First-principles data

formula & symmetry & case & theory & remark & top zone-centre optical mode [cm^-1] \\
\hline
tetragonal BaNi2Ge2O7 & I4/mmm & - & SevenNet-0 (machine-learned potential) & not the ground state; without LO-TO splitting & 569 \\
dhcp Pd & P6_3/mmc & uniaxial strain ∥ [11-20]: -0.8% & MACE-MPA-0 (machine-learned potential) & without LO-TO splitting & 200 \\